Simulation summary

* Zn2Pd (P-3m1): revTPSS (remark: doubtful: it includes the strain energy of another functional's geometry) formation energy per atom -0.3 eV atom⁻¹
* BiAlBa2O6 (Fm-3m): MACE-MPA-0 (machine-learned potential) formation energy per atom -2.3 eV atom⁻¹
* lanthanum scandate (P-6m2): r2SCAN formation energy per atom -3.5 eV atom⁻¹
* PdSc3N (I4/mcm): HSE06 (remark: doubtful: it includes the strain energy of another functional's geometry) formation energy per atom -1.3 eV atom⁻¹
* AlAuNb (I4mm): HSE06 (remark: doubtful: it includes the strain energy of another functional's geometry) formation energy per atom -0.3 eV atom⁻¹
* PtAsTe (Pmn21): r2SCAN+SOC formation energy per atom -0.3 eV atom⁻¹
* ZnMgSi (P-62m): PET-OMAD-S (machine-learned potential) formation energy per atom 0.0 eV atom⁻¹
* Pt2WS6 (C2/m): r2SCAN+rVV10 formation energy per atom -0.4 eV atom⁻¹
* ordered Li3AuI0.5Br1.5 (C2): HSE06 (remark: doubtful: it includes the strain energy of another functional's geometry) formation energy per atom -1.1 eV atom⁻¹
* cadmium zirconate (Pnma): r2SCAN+D3(BJ)-ATM formation energy per atom -2.7 eV atom⁻¹
* Ga3Al3P2As4 (P3m1): r2SCAN formation energy per atom -0.6 eV atom⁻¹
* In2B2AsSb3 (P-4m2): HSE06 formation energy per atom 0.2 eV atom⁻¹
* YPt2Au3 (Imm2): MS1 (remark: doubtful: it includes the strain energy of another functional's geometry) formation energy per atom -0.7 eV atom⁻¹
* Nb2Ta3TiC6 (P3m1): PBEsol formation energy per atom -0.7 eV atom⁻¹
* c-zirconium(IV) nitride (I-43d): r2SCAN formation energy per atom -1.8 eV atom⁻¹
* ZnIr2Ge (P4/mmm): PBEsol formation energy per atom -0.2 eV atom⁻¹
* HfSn2S4Se2 (Cm): LDA formation energy per atom -0.8 eV atom⁻¹
* Pt3Y2Ca (P4/mmm): MACE-MPA-0 (machine-learned potential) formation energy per atom -1.1 eV atom⁻¹
* ErMg3 (Fm-3m): SevenNet-0 (machine-learned potential) formation energy per atom -0.1 eV atom⁻¹
* Rb2PdAgF6 (Fm-3m): BLYP (remark: doubtful: it includes the strain energy of another functional's geometry) formation energy per atom -2.2 eV atom⁻¹
* WSn2S5Se (P3m1): rVV10 formation energy per atom -0.4 eV atom⁻¹
* Al3BP3Sb (Pmm2): PET-OMat-S (machine-learned potential) formation energy per atom -0.2 eV atom⁻¹
* Al3Ru2Ca (P4/mmm): HSE06 formation energy per atom -0.6 eV atom⁻¹
* Ga2In2Co2Fe (Fmmm): r2SCAN (remark: doubtful) formation energy per atom 0.1 eV atom⁻¹